[r2SCAN] La8Mg3 (C2/m): average La Bader charge = 0.27 e, average Mg Bader charge = -0.72 e
[r2SCAN+rVV10] FrGaS2 (C2/c): average Fr Bader charge = 0.85 e, average Ga Bader charge = 1.29 e, average S Bader charge = -1.07 e
[r2SCAN] HfTi2Ir3 (P4/mmm): average Hf Bader charge = 1.62 e, average Ti Bader charge = 1.57 e, average Ir Bader charge = -1.58 e
[r2SCAN] Mg3Rh2Si (Fd-3m): average Mg Bader charge = 1.50 e, average Rh Bader charge = -2.30 e, average Si Bader charge = 0.12 e
[r2SCAN] Lu13Ni6In (R-3m): average Lu Bader charge = 1.02 e, average Ni Bader charge = -1.82 e, average In Bader charge = -2.31 e
[r2SCAN+U] LaW9O28 (P6mm): average La Bader charge = 2.18 e, average W Bader charge = 3.17 e, average O Bader charge = -1.10 e
[r2SCAN] Y2CoRuZn (Imm2): average Y Bader charge = 1.53 e, average Co Bader charge = -0.93 e, average Ru Bader charge = -1.67 e, average Zn Bader charge = -0.47 e
[r2SCAN] PdBi (P63/mmc): average Pd Bader charge = -0.43 e, average Bi Bader charge = 0.43 e
[r2SCAN] Li2BeH4 (I-42m): average Li Bader charge = 0.89 e, average Be Bader charge = 1.62 e, average H Bader charge = -0.85 e
[r2SCAN+rVV10] K4ZnAs2 (R-3m): average K Bader charge = 0.75 e, average Zn Bader charge = 0.01 e, average As Bader charge = -1.51 e
[r2SCAN] DyPt4In4 (P63/mmc): average Dy Bader charge = 1.74 e, average Pt Bader charge = -1.14 e, average In Bader charge = 0.71 e
[r2SCAN] CaPdF5 (C2/c): average Ca Bader charge = 1.72 e, average Pd Bader charge = 1.65 e, average F Bader charge = -0.67 e
[r2SCAN] TmS (Fm-3m): average Tm Bader charge = 1.68 e, average S Bader charge = -1.68 e
[r2SCAN] Ni3P (Cmcm): average Ni Bader charge = 0.13 e, average P Bader charge = -0.39 e
[r2SCAN] V2RhIr9 (P4/mmm): average V Bader charge = 1.41 e, average Rh Bader charge = 0.14 e, average Ir Bader charge = -0.33 e
[r2SCAN] Pd7AuSe2 (I4/mmm): average Pd Bader charge = 0.06 e, average Au Bader charge = -0.18 e, average Se Bader charge = -0.12 e